Computed values

Crystal, Symmetry, Case, Functional, Result
Sc2PN, R-3m, -, SCAN, density of states within about 0.2 eV of the Fermi level 0.138 states/eV per atom
VNi, Cmmm, on the lattice of VRh, hybrid DFT (HSE06), density of states within about 0.2 eV of the Fermi level 1.000 states/eV per atom; mean Fermi velocity 2.539 10⁵ m/s
In2Ga2Sb3As, P3m1, "+3% biaxial strain in the (0001) plane, other dimensions held", DFT (r2SCAN), "density of states within about 0.2 eV of the Fermi level 0.066 states/eV per atom; energy relative to the unstrained cell 18.60 meV/atom; mean in-plane stress, positive in tension 3.038 GPa"
Y3Ru2Ga, P4/mmm, -, GAM, density of states within about 0.2 eV of the Fermi level 0.582 states/eV per atom